First-principles data

fcc gold, ε_[001] = +3%, uniaxial; OFR2; bulk resistivity × MFP, basal plane 8.465 10⁻¹⁶ Ω m²; c-axis resistivity–mean free path product 8.339 10⁻¹⁶ Ω m²; longitudinal stress in uniaxial tension (+) or compression (−) 1.326 GPa
Zr$_2$CdN in R$\bar{3}$m, no. 166; r2SCAN; cell volume per atom 17.5 Å³/atom
LuMgNO in P4/mmm, no. 123; PBEsol (remark: doubtful); ε(0) 46.4
Pb$_3$GeO$_6$ in R$\bar{3}$, no. 148; PBEsol (remark: doubtful); ε(0) 53.1